- UReB3 in P6_3/mmc, +2.4% uniaxial strain along [11-20], other dimensions held: optB86b-vdW density of electronic states g(E) within roughly 0.2 eV on either side of the Fermi level 0.781 states/eV per atom, E_strained − E_unstrained 10.90 meV atom⁻¹, stress along the uniaxial loading direction (positive for tension) 12.56 GPa
- Cr2Rh2CoNi in Pm: r2SCAN meta-GGA density of electronic states g(E) within roughly 0.2 eV on either side of the Fermi level 1.074 states/eV per atom
- PbSnZn2Te4 in P3m1: HSE06 hybrid DFT calculated energy band gap 0.81 eV
- Fe2AuPdNi4 in P4/mmm: r2SCAN meta-GGA net magnetization 1.23 μB per atom
- Sr3Cu2Fe2O5S2 in I4/mmm: r2SCAN meta-GGA density of electronic states g(E) within roughly 0.4 eV on either side of the Fermi level 0.223 states/eV per atom, spin polarization P close to the Fermi level -46.41 %, highest spin magnetic moment among all atomic sites 3.950 μ_B
- AgIn3As2Te2 in P-4m2: DFT (PBEsol) elastic stiffness c44 24.65 GPa, ν (Hill average) 0.335, longitudinal sound speed in the polycrystalline material 3.596 km/s, transverse elastic wave velocity in the polycrystal 1.790 km/s, Debye temperature from elastic wave velocities 191.7 K
- TlSb2Se in P-1: DFT-LDA (remark: doubtful: it includes the strain energy of another functional's geometry) ΔH_f 0.00 eV per atom
- CaSnO3 in R-3, +2.25% shear strain between [0001] and [1-100]: DFT (PBEsol) conduction-band effective mass 0.37 m₀
- Nb2Rh2InSb in I-42d: DFT (PBEsol) elastic stiffness c33 254.4 GPa, elastic stiffness c44 68.14 GPa, ν (Hill average) 0.328, longitudinal sound speed in the polycrystalline material 5.343 km/s, transverse elastic wave velocity in the polycrystal 2.703 km/s, Debye temperature from elastic wave velocities 337.2 K
- Ti2FePtNi4Pd4 in P1, on the lattice of Mn2FePtNi4Pd4: DFT (PBEsol) density of electronic states g(E) within roughly 0.4 eV on either side of the Fermi level 0.628 states/eV per atom, spin polarization P close to the Fermi level -30.87 %, highest spin magnetic moment among all atomic sites 3.231 μ_B
- CuGaTeS in Cc, -2% biaxial strain in the (001) plane: HSE06 hybrid DFT volume 22.5 A^3/atom
- cubic PbVO3 in Pm-3m: SCAN net magnetization 0.20 μB per atom